Computed values

| Compound | Symmetry | System | Theory | Remark | Formation energy with Fermi level in mid gap [eV] |
|---|---|---|---|---|---|
| barium strontium arsenide BaSr₂As₂ | P3̄m1, No. 164 | oxygen on the arsenic site, optimal growth conditions for forming the defect | r2SCAN+rVV10 with HSE06 band edges | - | 1.32 |
| Ag₂Zr(SeO₃)₂F₂ | Cmce, No. 64 | missing oxygen atom, 16g site (0.18, 0.07, 0.49), chemical potentials set by the decomposition products | r2SCAN with HSE06 band edges | further charges may be stable | 2.16 |
| Cu₂HgSiSe₃S | Cm, No. 8 | magnesium on the copper site, optimal growth conditions for forming the defect | r2SCAN with HSE06 band edges | - | 0.54 |
| lithium calcium germanate | I4̄2m, No. 121 | missing germanium atom, optimal growth conditions for forming the defect | r2SCAN with HSE06 band edges | further charges may be stable | 5.26 |